{"formula": "α-cristobalite SiO2(101) with 4.9 single silanols per nm²", "case": "band of the Si-O stretch of OH bonded to Si (mixed with the bend of OH bonded to Si; motion of the slab's own bonds; 7 modes per cell) at the reacting site before the step O-SiMe3* + Al2Me6 → O-Al2Me5* + SiMe4 (earlier: SiMe3(NMe2) binds at O-H and loses NMe2 as HNMe2), 1.6 nm² cell", "xc": "PBEsol", "remark": "not checked against measurements; rough, from few k-points", "absolute IR intensity A per cell (E ∥ surface, both directions summed) [km/mol]": 800}